| formula | theory | remark | result |
|---|---|---|---|
| KF(100) [Fm-3m] on a Bi2TeO6(010) [Cmce] substrate | r2SCAN+rVV10 | - | ideal work of separation (W_sep) 0.770 J m-2; shortest nearest-neighbour distance across the interface 2.29 Å; interface dipole potential -2.88 eV |
| P-3m1 SrMg2N2(10-11) on R-3c TeO3(01-12) | r2SCAN+rVV10 | - | ideal work of separation (W_sep) 2.79 J m-2; shortest nearest-neighbour distance across the interface 1.31 Å; interface dipole potential -4.99 eV |
| MgCl2(0001) [P-3m1] on a CuSbS2(001) [Pnma] substrate | r2SCAN+rVV10 | - | ideal work of separation (W_sep) 0.231 J m-2; shortest nearest-neighbour distance across the interface 3.47 Å; interface dipole potential -0.152 eV |
| VN(100) [Fm-3m] on a MgO(100) [Fm-3m] substrate | r2SCAN+rVV10 | this method failed a lab check: work of separation | ideal work of separation (W_sep) 2.50 J m-2 |
| LiH(100) [Fm-3m] on a Pb2ZrTiO6(110) [I4mm] [perovskite (100)] substrate | r2SCAN+rVV10 | - | ideal work of separation (W_sep) 1.35 J m-2; shortest nearest-neighbour distance across the interface 2.01 Å; interface dipole potential 0.304 eV |
| C2/m TiO(001) on R-3m Ba2PCl(0001) | r2SCAN+rVV10 | this method failed a lab check: work of separation | ideal work of separation (W_sep) 0.849 J m-2 |
| NdTe(100) [Fm-3m] on an AlGaN2(010) [Pmc21] [wurtzite (10-10)] substrate | r2SCAN+rVV10 | this method failed a lab check: work of separation | ideal work of separation (W_sep) 1.35 J m-2 |
| KCl(100) [Fm-3m] on a P(010) [Cmce] substrate | r2SCAN+rVV10 | - | ideal work of separation (W_sep) 0.290 J m-2; shortest nearest-neighbour distance across the interface 3.36 Å; interface dipole potential -0.425 eV |
| Te(10-10) [P3121] on a TlSbTe2(10-14) [R-3m] substrate | r2SCAN+rVV10 | - | ideal work of separation (W_sep) 0.373 J m-2; shortest nearest-neighbour distance across the interface 3.36 Å; interface dipole potential 0.139 eV |
| CdSe(11-20) [P63mc] on a Ca2Si(001) [Pnma] substrate | r2SCAN+rVV10 | - | ideal work of separation (W_sep) 1.12 J m-2; shortest nearest-neighbour distance across the interface 2.43 Å; interface dipole potential 1.52 eV |
| MoSe2(0001) [P63/mmc] on a CuBS2(101) [I-42d] substrate, fit 3 | r2SCAN+rVV10 | - | ideal work of separation (W_sep) 0.449 J m-2; shortest nearest-neighbour distance across the interface 2.46 Å; interface dipole potential -0.312 eV |
| Fm-3m NaCl(100) on I-42d AgAlS2(110) | r2SCAN+rVV10 | - | ideal work of separation (W_sep) 0.386 J m-2; shortest nearest-neighbour distance across the interface 2.30 Å; interface dipole potential -2.19 eV |